Calculated properties

vdW-DF2 gives HfCp(NMe2)3 adsorbed on Mo(110), with half a layer of O in threefold hollows (2×1) (molecular adsorption, coverage 0.89 nm⁻²) (remark: at best metastable, as a reacted form is lower in r2SCAN+rVV10) a shortest bond from adsorbate Hf to surface O of 2.23 Å.